{"compound": "amorphous InGaZnO4", "system": "Ga atom (bonded to 4 O; 2.89 Å from the defect) at an O vacancy holding two H (charge +2; as one H on metal and a hydroxyl; the missing O was bonded to 2 In, 1 Ga and 1 Zn; nearest metals In at 2.0 Å, Zn at 2.1 Å, Ga at 2.3 Å, In at 2.8 Å and Zn at 3.2 Å)", "method": "HSE06 on r2SCAN geometries", "remark": "such values missed their lab check; a learned potential made the glass", "⁷¹Ga quadrupole coupling C_Q (eQV_zz/h) [MHz]": -14.5}